tetragonal (P42/nmc) Hf0.5Zr0.5O2 with Sc on 6.25% of the cation sites and P on 6.25% of the cation sites, stress-free, one quasi-random Hf14Zr14Sc2P2O64 cell; r²SCAN+rVV10 (remark: the tetragonal cell is distorted, and is tetragonal only on average); effective coordination number (ECN) of Sc: 6.4; mean Sc bond length: 2.156 Å; effective coordination number (ECN) of Hf: 6.3; mean Hf bond length: 2.118 Å; effective coordination number (ECN) of Zr: 6.4; mean Zr bond length: 2.138 Å